First-principles data

According to r²SCAN+rVV10//rev-vdW-DF2, CH3CH2I* → CH3CHI* + H* on Rh(111) already carrying 6.0 × 10¹⁴ Cl adatoms/cm² (1.01 nm² cell) (remark: the same calculation in rev-vdW-DF2 missed its lab check on clean surfaces' barriers; the slab's lower magnetic state isn't used; the clean surface's value is doubtful) has a change in transition-state energy from the clean surface, with both energies relative to the gas of 1.04 eV.